Simulation summary

Ti2TaVS8 (Cmm2), +1.5% biaxial strain in the (100) plane / DFT-PBEsol / density of states within about 0.4 eV of the Fermi level: 0.472 states/eV per atom / spin polarisation near the Fermi level: 35.56 % / largest spin moment on one atom: 1.027 μB / energy relative to the unstrained cell: 5.319 meV/atom / mean in-plane stress, positive in tension: 3.077 GPa
Al5P3As2 (R3m, rhombohedral), [0001] axis strained uniaxially by +2% / MACE-MPA-0 (machine-learned potential) / lowest optical phonon at the zone centre (negative if imaginary): 63.44 cm⁻¹
CrPAs (C2/m, monoclinic) / DFT-PBE / density of states within about 0.2 eV of the Fermi level: 0.311 states/eV per atom
low kalsilite (KAlSiO4), (11-20)-plane biaxial strain: -2% / HSE06@PBE / calculated smallest direct gap: 6.444 eV
NbRuCo2 intermetallic (P4/mmm, tetragonal) / DFT-PBEsol / density: 10.38 g/cm³ / mean distance to the nearest neighbour: 2.600 Å / lattice constant a: 3.689 Å / lattice constant c: 3.666 Å / mean distance from the Ru site to its 12 nearest neighbours: 2.603 Å
Cd2SSe (Cm, monoclinic) / DFT (r2SCAN) / density: 5.135 g/cm³ / mean distance to the nearest neighbour: 2.585 Å / lattice constant a: 15.69 Å / lattice constant b: 4.255 Å / lattice constant c: 10.12 Å / β of the conventional cell: 105.3 °
Cd2GaNbO6 (cadmium gallium niobium oxide) (P4/mmm, tetragonal) / SevenNet-l3i5 (machine-learned potential) / formation energy: -1.6 eV/atom
Zn2SiO4 (I-42d), +0.75% biaxial strain in the (001) plane / PET-OMat-S (machine-learned potential) / energy relative to the unstrained cell: 0.562 meV/atom / mean in-plane stress, positive in tension: 1.034 GPa